Q: What does PBEsol ΔSCF on r2SCAN+rVV10 geometries give for an O atom (in C4H12NO3Si; bonded to O and Si) of the adsorbed product of the step O-SiMe2(NMe2)* + O3 → O-SiMe(NMe2)(OOOMe)* (earlier: SiMe2(NMe2)2 binds at O-H and loses NMe2 as HNMe2) on hydroxylated α-cristobalite SiO2(101) (single silanols, 4.9 OH/nm²) (coverage 0.61 per nm²) (remark: not checked against measurements; the product may have lower forms; less sure, as electrons probably drifted into a level that the hole pulls down)?
A: The core-level O 1s binding-energy shift (relative to O bonded to O in gaseous O3) is -4.01 eV.

Task: estimate the DFT (PBEsol) result for the band of the antisymmetric Si-C stretch of CH3 bonded to Si (mixed with the rock of CH3 bonded to Si; 2 modes per cell) at the reacting site after the step O-H* + SiMe3(NMe2) → O-SiMe3* + HNMe2 on hydroxylated monoclinic HfO2(-111), with 2.3 terminal OH and 2.3 bridging OH per nm² (1.3 nm² cell) (remark: such values missed their lab check in r2SCAN+rVV10; the product may have lower forms).
Answer: harmonic wavenumber (intensity-weighted mean) 660 cm-1